{"compound": "SnSr2Sb4", "space_group": "P-4m2", "method": "r²SCAN+rVV10", "DOS at the Fermi level [per eV per atom]": 0.22}
{"compound": "Ir5Mn2SiB2", "space_group": "P4/mbm", "method": "r²SCAN", "DOS at the Fermi level [per eV per atom]": 0.15}